DFT results

Q: What does DFT (PBEsol) give for Ca5Ag (P4/mmm)?
A: The atomic volume is 35 Å³ per atom.

Q: What does DFT (PBEsol) give for Pd2Au8Al (C2/m)?
A: The atomic volume is 16 Å³ per atom.

Task: estimate the DFT (PBEsol) result for TaMo2 (Fd-3m).
Answer: atomic volume 17 Å³ per atom

Task: estimate the MACE-MPA-0 (machine-learned potential) result for ScPtAgZn (F-43m).
Answer: atomic volume 17 Å³ per atom

Task: estimate the DFT (PBEsol) result for Ba3Pb5Si4O16 (Pm).
Answer: atomic volume 16 Å³ per atom

Task: estimate the r2SCAN meta-GGA result for BaZn2Ga5 (Immm).
Answer: atomic volume 20 Å³ per atom

Q: What does r2SCAN meta-GGA give for Sc2SnO2 (I4/mmm)?
A: The atomic volume is 17 Å³ per atom.

Q: What does DFT (PBEsol) give for NbMoHfTiO8 (P2)?
A: The atomic volume is 13 Å³ per atom.

Q: What does SOGGA give for Bi3Sb2S (C2/m)?
A: The atomic volume is 29 Å³ per atom.

Task: estimate the r²SCAN+D3(BJ)-ATM result for Ca4AuAgN2 (Amm2).
Answer: atomic volume 20 Å³ per atom

Q: What does SevenNet-0 (machine-learned potential) give for HfCo2B2 (I4/mmm)?
A: The atomic volume is 10 Å³ per atom.

Q: What does HSE06 hybrid DFT give for ordered ZnSn0.25Si0.75P2 (C2)?
A: The atomic volume is 20 Å³ per atom.

Task: estimate the DFT (PBEsol) result for Ti4MoNi (P4/mmm).
Answer: atomic volume 15 Å³ per atom

Q: What does LDA+U give for AlInV2O8 (C2/m)?
A: The atomic volume is 12 Å³ per atom.

Q: What does HSE06 hybrid DFT give for Y4BSe2S (Cmmm)?
A: The atomic volume is 22 Å³ per atom.

Task: estimate the SevenNet-0 (machine-learned potential) result for Ca3Zn9InGa2 (Fmm2).
Answer: atomic volume 20 Å³ per atom

Task: estimate the PET-OMat-S+D3(BJ) (machine-learned potential) result for Ga4NAs2Sb (I-42m).
Answer: atomic volume 20 Å³ per atom

Q: What does DFT (PBEsol) give for Zr2TaVGe2 (Immm)?
A: The atomic volume is 17 Å³ per atom.

Task: estimate the r²SCAN+rVV10 result for NbI3Br (C2/m).
Answer: atomic volume 34 Å³ per atom

Q: What does rev-vdW-DF2 give for InAlO3 (Cmc21)?
A: The atomic volume is 12 Å³ per atom.

Task: estimate the DFT-LDA result for ordered Mg0.25Cd0.75Se (P-43m).
Answer: atomic volume 27 Å³ per atom

Q: What does DFT (PBEsol) give for SrScAs (P4/nmm)?
A: The atomic volume is 28 Å³ per atom.

Task: estimate the r²SCAN+SOC result for Nb2VSi2 (P4/mbm).
Answer: atomic volume 15 Å³ per atom

Q: What does DFT (PBEsol) give for VMoSiGe3 (Cm)?
A: The atomic volume is 14 Å³ per atom.

Task: estimate the EAM (force field) result for Ni5CuAu3 (Imm2).
Answer: atomic volume 13 Å³ per atom

Task: estimate the DFT (PBEsol) result for GdNi2Pd2In (Imm2).
Answer: atomic volume 16 Å³ per atom

Task: estimate the r2SCAN meta-GGA result for ordered InGa0.5Al0.5NP (Pm).
Answer: atomic volume 18 Å³ per atom

Q: What does r2SCAN meta-GGA give for Cu6SbAsSe8 (Amm2)?
A: The atomic volume is 22 Å³ per atom.

Task: estimate the DFT (PBEsol) result for Pd4Cd4Bi (C2/m).
Answer: atomic volume 18 Å³ per atom

Task: estimate the r2SCAN meta-GGA result for MgTi2O4 (Cmcm).
Answer: atomic volume 10 Å³ per atom

Task: estimate the PET-OMat-S (machine-learned potential) result for CaCu6Ge2 (P4/mmm).
Answer: atomic volume 15 Å³ per atom

Task: estimate the r2SCAN meta-GGA result for ordered Sc2In0.5Ga0.5 (Amm2).
Answer: atomic volume 22 Å³ per atom